## SiH$_{2}$(CH$_{3}$)$_{2}$ adsorbed on the W (110) facet
r²SCAN+rVV10//rev-vdW-DF2 results
remark: the same calculation in rev-vdW-DF2 missed its lab check
adsorption energy, with more negative values meaning stronger binding: -2.74 eV
formation energy relative to CH$_{4}$(g), SiH$_{4}$(g) and H$_{2}$(g): -2.24 eV

## amorphous Ga2O3, Ga atom (bonded to 5 O; 3.39 Å from the defect) at interstitial H (charge -1; as H on metal; nearest metals Ga at 1.5 Å, Ga at 2.6 Å, Ga at 2.6 Å, Ga at 2.7 Å and Ga at 3.4 Å)
HSE06 on r²SCAN geometries results
remark: such values missed their lab check; a learned potential made the glass; usually not the lowest form at this charge
quadrupole interaction constant C_Q of the ⁷¹Ga nucleus: -28.1 MHz

## substitutional nitrogen (N_O) with additional fluorine near the a-Al$_{2}$O$_{3}$/a-InGaZnO$_{4}$ heterointerface, z = 2.5 Å into amorphous InGaZnO$_{4}$, with z = 0 at interface 1
HSE06 results
remark: one site in one model; this method missed its lab check
A$_{iso}$(14N) of the atom with the highest spin population, q = -1: 32.0 MHz

## ZrHfO$_{4}$ in Pc, complex formed by O-site F and Hf-site Ga (FO–GaHf), polar orthorhombic phase, Hf and Zr in alternate (001) planes, charge +1, spin 1/2, on the O site with 2 Hf and 1 Zr at a mean 2.11 Å, about C1 symmetry, nucleus: O with 1 Ga at 1.95 Å and 2 Zr at 2.05 to 2.20 Å, 2.76 Å from the atom with the most spin
r²SCAN on HSE06 geometries results
remark: a lower, rearranged state exists; in a test radical the isotropic part was over 25% off the all-electron value
isotropic ¹⁷O hyperfine constant A$_{iso}$: -5.59 MHz
electron–nuclear dipolar coupling constant T for ¹⁷O (A∥ = A$_{iso}$ + 2T): -6.40 MHz

## reaction Mo(N(CH3)2)* → Mo* + N(CH3)2* on Mo/Si-terminated tetragonal MoSi2(110)
harmonic transition-state theory on RPBE//rev-vdW-DF2 results
log10 k$_{fwd}$ (s⁻¹) at 200 °C: -1.7
log10 k$_{fwd}$ (s⁻¹) at 300 °C: 0.7
log10 k$_{fwd}$ (s⁻¹) at 400 °C: 2.4
log10 of the reverse rate coefficient in s⁻¹ per surface site at 300 °C, for unit coverages of the reacting species: 8.5

## (CH$_{3}$)$_{3}$CNH$_{2}$ on acac-precovered Ir(111) (3.1 acac/nm²), 1.61 nm² cell, acac: acetylacetonate
rev-vdW-DF2 results
remark: this method missed its lab check on clean surfaces; the layer rearranges into a higher form than its reference, and a lower one may exist; the layer has a lower arrangement that the search missed; the search may have missed a lower arrangement of the layer; the clean surface's cell may differ in width
adsorption energy difference from the bare surface (positive if weaker): 1.13 eV

## interstitial H near the interface of amorphous Al2O3 on amorphous SiO2, 4.7 Å into the amorphous SiO2 from interface 1, bonded to 1 O at charge +1, bonded to 1 Si at charge -1
HISS results
remark: one site in one model; includes a wider rearrangement of the stack; the H stays a proton, with its electrons on the stack's own atoms; not converged with the cell's size; the same calculation in HSE06 missed its lab check
effective electron correlation energy, U_eff, of the defect in charge state 0: -1.27 eV

## lone Ru adatom on stepped Au(111) at the B step (triangular microfacet)
transition-state theory on PBEsol with r²SCAN+rVV10's prefactor results
remark: the same calculation in r2SCAN+rVV10 missed its lab check on barriers; the adatom is metastable, as it's lower once it enters or rearranges the surface
hop frequency per pathway along the bottom of the step at 25 °C: 44 s⁻¹
hop frequency per pathway along the bottom of the step at 100 °C: 6500 s⁻¹
hop frequency per pathway along the bottom of the step at 250 °C: 1.9e+06 s⁻¹
hop frequency per pathway along the bottom of the step at 400 °C: 4.5e+07 s⁻¹

## ZnO, complex formed by Zn-site Cu and Zn-site Sn (CuZn–SnZn), charge +2, spin 1/2, about C1 symmetry, nucleus: O with 1 Sn at 1.95 Å, 2 Zn at 2.04 Å and 1 Cu at 2.30 Å, 2.3 Å from the atom with the most spin
r²SCAN on HSE06 geometries results
¹⁷O NQCC: -4.36 MHz
spin-up minus spin-down electron count in the atom's Voronoi cell: 0.000 electrons

## dehydrated a-SiO$_{2}$ (strained, exposed Si sites, 1.4 free OH nm⁻²), C atom (bonded to 3 H and C; one of 6 alike) of intact adsorbed SiH2(NHtBu)2, adsorbate coverage of 0.69 per nm²
PBEsol ΔSCF on r²SCAN+rVV10 geometries results
remark: not checked against measurements; one small patch, and a learned potential made the glass; the surface is metastable, as it has a lower form
core-level C 1s binding-energy shift (relative to C bonded to 3 H and C in gaseous SiH2(NHtBu)2): 0.59 eV

## Sc in place of Zn at the 180° domain wall on (21-30) in wurtzite ZnO, an IDB* with a kink every 2½ cells, whose step moves those kinks, charge +1, one defect per 89 Å² of wall
PBEsol on r²SCAN+rVV10 geometries results
remark: not checked against measurements
ΔE‡ for motion of the undefected domain wall, same area of wall: 0.482 eV

## TS for cleavage of the Sn-O bond of the SnO$_{2}$ cluster model SnF$_{3}$-OSn(OH)$_{3}$ by acid hydrolysis with aqueous H$_{3}$O⁺, 3 further explicit waters, etchant at 1 mol/L, hydrolysis; at this point: Sn-O breaks and H transfer
ωB97M-V/SMD//B3LYP-D4 results
Wiberg bond index of the Sn–O bond to the leaving group: 0.03
intrinsic atomic orbital partial charge on the central tin atom: 2.12 e
IAO charge on the leaving O: -0.91 e

## gallium zinc oxide (amorphous, 2 Ga per 1 Zn), nearest metal to an H on metal at an O vacancy holding two H (charge 0)
LAK ΔSCF on r²SCAN geometries results
remark: not checked against measurements; a learned potential made the glass
Ga 2p BE shift vs. the defect-free film's Ga mean (average of 15 Ga sites): -0.08 eV
Ga 2p BE shift vs. the defect-free film's Ga mean (lowest of 15 Ga sites): -0.72 eV
XPS binding-energy shift of Ga 2p from the gallium average in the defect-free film (highest value among 15 sites where the probed atom is Ga): 0.42 eV
1-standard-deviation spread of the Ga 2p XPS chemical shift over the 15 sites at which that atom is gallium: 0.34 eV

## V-doped 3C-SiC (F-43m) with 3.12% of the Si sites substituted (1.5×10²¹ cm⁻³), periodic doping, neutral charge state, lattice vectors held at pristine r2SCAN values, -42m symmetry at the dopant, SOC off
HSE06 on r²SCAN geometries results
remark: not checked against measurements; another form is close in energy, and other methods may prefer it
electron–dopant scattering potential (rms matrix element × cell volume) for states 1.44 Å⁻¹ apart and 0.00 eV from the band edge: 4 eV Å³

## H2O + Al(OH)2(NHAlCl2(H2O))(H2O) → Al(OH)2(NH2)(H2O) + AlCl2(OH)(H2O) in aqueous solution, undissociated species, c = 1 mol/L, pure H2O as implicit solvent only
LC-ωPBE-D3(BJ)/SMD//B3LYP-D4 results
remark: checked against only a few measurements
Gibbs free energy change for the reaction at 25 °C: -22.8 kJ mol⁻¹

## AlH2(Me-amd) adsorbed on Al-terminated NiAl(100), Me-amd: N,N'-dimethylacetamidinate
detailed balance with unit sticking on r²SCAN+rVV10//rev-vdW-DF2 results
remark: the same calculation in rev-vdW-DF2 missed its lab check on binding energies
log10 of the thermal desorption rate constant k$_{des}$ in s⁻¹ at 200 °C: -21.0
log10 of the thermal desorption rate constant k$_{des}$ in s⁻¹ at 300 °C: -13.6
log10 of the thermal desorption rate constant k$_{des}$ in s⁻¹ at 400 °C: -8.5

## O interstitial near the amorphous HfO$_{2}$/amorphous In$_{2}$O$_{3}$ interface, 2.3 Å from interface 2 in a-In$_{2}$O$_{3}$, coordinated by 1 In and 1 O in the +2 charge state and by 3 In in the -2 charge state
r²SCAN results
remark: one site in one model; one charge is only metastable; the glass itself may hold the carrier; the defect moves or rebonds away from this site; not converged with the cell's size; its depth differs with its charge; the same calculation in HSE06 missed its lab check
trap energy E$_{T}$ − E$_{V}$ for the 0/-1 transition, with respect to the a-In$_{2}$O$_{3}$ valence band: 1.31 eV
trap energy E$_{T}$ − E$_{V}$ for the 0/-2 transition, with respect to the a-In$_{2}$O$_{3}$ valence band: 1.23 eV
trap energy E$_{T}$ − E$_{V}$ for the -1/-2 transition, with respect to the a-In$_{2}$O$_{3}$ valence band: 1.14 eV

## zinc-blende SiGe in F-43m, Ga on Si's site next to Ga on Si's site, an ordered alloy, charge -1, spin 1/2, about C2v symmetry, nucleus: Si with 4 Ge at 2.39 to 2.41 Å, 4.58 Å from the atom with the most spin, mean of 4 alike
PBEsol on HSE06 geometries results
remark: the cell is far too small for this state
spin-up minus spin-down electron count in the atom's Voronoi cell: 0.005 electrons

## mono-F-terminated Si(100)-(2×1) (one F bonded to each dimer atom), etch step (*Si)SiF3 + Cl(g) → *Si• + SiClF3(g) (Cl• breaking the last Si-Si back bond; once the site has reacted with 2 F2), lateral cell area of 1.18 nm²
HSE06-D3(BJ)//r²SCAN+rVV10 results
remark: not checked against measurements; its electronic state is in doubt
product desorption energy: 0.44 eV

## a-InGaZnO (In:Ga:Zn = 1:4:1), O atom (bonded to 1 In and 2 Ga; 3.20 Å from the defect) at interstitial H (charge -1; as a hydroxyl; nearest metals Ga at 2.4 Å, Ga at 2.7 Å, In at 2.8 Å, In at 3.0 Å and Ga at 3.1 Å)
HSE06 on r²SCAN geometries results
remark: such values missed their lab check; a learned potential made the glass; metals trap two of the electrons, and in HSE06 such forms are almost never as stable as charge +1
¹⁷O QCC (C_Q): 5.25 MHz

## single sodium atom on free-standing graphene with a C monovacancy under a 4% biaxial tensile strain, as adsorbed
r²SCAN+rVV10 results
net Bader charge of Na: 0.89 e
shortest Na-C distance: 2.51 Å

## wurtzite-phase Al$_{0.67}$Sc$_{0.33}$N(0001) layer between two platinum (111) contacts held at the same potential, 8 cation planes thick, ordered alloy with zigzag chains of the rarer cation, fcc Pt strained to fit the film, abrupt single-domain model, with Mo in place of the metal of the electrode's first plane at its top interface, at the bottom electrode
PBEsol with a finer k-mesh on r²SCAN+rVV10 geometries results
remark: the same calculation in r2SCAN+rVV10 missed its lab check; an electrode reconstructed; includes any change in the interface's bonding
ΔΦ$_{B}$ for electrons (P away from electrode − P toward electrode): -0.46 eV

## amorphous In-Zn oxide (In:Zn = 5:1), 12 Zn atoms, defect-free, quenched sample 6
r²SCAN results
remark: such values missed their lab check; a learned potential made the glass
mean absolute C_Q(⁶⁷Zn) (all sites): 21.3 MHz
magnitude of the ⁶⁷Zn quadrupole coupling constant C_Q averaged over the 10 atoms with 4 O nearest neighbors: 22.1 MHz

## transfer of one hydrogen atom from CH$_{3}$OH* to the surface, leaving CH$_{3}$O*, on Ru(10-15) initially covered with 1.8 EtCp groups/nm², simulation cell of 1.69 nm² in the surface plane
harmonic transition-state theory on r²SCAN+rVV10//rev-vdW-DF2 results
remark: the same calculation in rev-vdW-DF2 missed its lab check on clean surfaces' barriers; any barrier to entering the layer is left out
log10 of the reactive sticking coefficient at 300 °C, neglecting site blocking by the layer: 0.0

## indium gallium oxide (amorphous, 1 In per 2 Ga), O atom (bonded to 3 Ga at 1.85 to 1.91 Å), melt-quench model no. 8, without defects
HSE06 on r²SCAN geometries results
remark: such values missed their lab check; a learned potential made the glass
¹⁷O QCC (C_Q): 6.26 MHz

## β-ZrF$_{4}$(100) decorated with a single ZrF$_{4}$ unit, ligand transfer F* + AlCl3 → Cl* + AlFCl2, which hands Cl to the added Zr atom (originally bonded to 6 F), lateral cell area of 1.54 nm²
r²SCAN+rVV10 results
remark: this method missed its lab check on barriers; a lower path may exist
reaction barrier with respect to the adsorbed reactant: 0.77 eV
saddle-point energy relative to the separated reactants: -1.22 eV
E$_{a}$,rev (from the adsorbed products): 0.17 eV
max_(i<j) (E$_{j}$ − E$_{i}$) along the reaction path, including desorption: 2.06 eV

## wurtzite GaN in P63mc, Zn on Ga's site next to a vacancy of Ga, net spin 2 μB at charge -2 and 1 μB at charge -3, in a metastable form at charge -3
DD-r²SCAN results
remark: the pair isn't bound at some charges; from an extrapolated curve; such barriers missed their lab check, and real ones can be far lower
classical activation energy for hole capture at charge -3, from the CC diagram: 1.89 eV

## reaction Al(CH$_{3}$CH(CH$_{2}$)CH$_{3}$)2* + ZrBr$_{4}$* → Al(CH$_{3}$CH(CH$_{2}$)CH$_{3}$)2Br* + ZrBr$_{3}$* on Al-terminated D023-ZrAl$_{3}$(110)
r²SCAN+rVV10//rev-vdW-DF2 results
remark: this method puts whole depositions too far uphill
reaction energy at infinite separation of the adsorbed species: 0.52 eV

## chlorinated monoclinic HfO2(-111), with 9.2 Cl per nm², ligand transfer Cl* + HI → I* + HCl, which hands I to a top Hf atom (originally bonded to 4 O and 3 Cl), 1.31 nm² cell
r²SCAN+rVV10 results
remark: a far lower form of the product probably exists; includes the strain of a crowded layer; the product has a lower form
bond length of the newly formed I–Hf bond in the product state: 3.06 Å

## splitting of Si(OH)$_{3}$-OH at its Si-O bond by HF$_{2}$⁻ dissolved in water, with 4 extra explicit water molecules and 1 M etchant, via an associative route
ωB97M-V/C-PCM//B3LYP-D4 results
remark: this method missed its lab check; the change with temperature is unreliable
per-bond log10 TST rate (rate in s⁻¹) for 1 M etchant at T = 80 °C: 3.2

## Al8Mo3 in C2/m, interstitial C next to a vacancy of Al, vacancy on the 4i Al site whose nearest neighbor is Al at 2.68 Å, cell with β = 101°
LAK + defect scattering theory results
remark: not checked against measurements; only the initial slope, as a whole at.% may add far less; may not be converged with the cell's size
direction-averaged residual resistivity per atomic percent in the dilute limit: 8460 μΩ cm per at.%

## an extra Bi atom in amorphous W39Si23N38, relaxed from the largest voids, mean over sites
PBEsol on r²SCAN geometries results
remark: not checked against measurements; a learned potential made the glass; an estimate, as the glass settled further at some sites; the glass settled further at some sites
solution energy relative to bulk Bi: 1.71 eV